compound  space group  system  functional  remark  result
NbZn3  -  slab model of the (111) surface, ~9 Å thick, outermost Zn replaced by Ir  PBEsol  -  density of states within about 0.2 eV of the Fermi level 0.728 states/eV per atom
Ga2In2S3Se  P3m1, trigonal  neutral missing Ga atom (site 2 of 2), relative to the pure elements, supercell of 32 atoms  LDA  doubtful: it includes the strain energy of another functional's geometry  defect formation energy 2.60 eV